First-principles data

When the transition state of the gas-phase protolysis Pt(MeCp)(CH3)3 + CH3CH2OH → Pt(CH3CH2O)(CH3)3 + MeCpH (singlet path; MeCpH: 1-methylcyclopentadiene) is calculated with ωB97X-D3(BJ), the incipient H–C bond distance is 1.23 Å and the Mayer bond order (MBO) of the H–C bond being formed is 0.66.

When the initial complex formed between Ta(CH3)3Cl2 and CH3CH2OH in the gas phase before protolytic cleavage to Ta(CH3CH2O)(CH3)2Cl2 and CH4 (multiplicity = 1) is calculated with ωB97X-D3(BJ), the r_H–C (bond formed during the reaction) is 2.30 Å and the MBO(H–C) for the bond formed during the reaction is 0.00.